ordered GaAs0.25P0.75 in Amm2 was studied in r2SCAN+rVV10, where its volumetric mass density equals 4.49 g/cm³, its signed distance to the hull of all other phases (positive above) equals 7 meV per atom and its crystal binding energy relative to isolated atoms equals 3.72 eV atom⁻¹.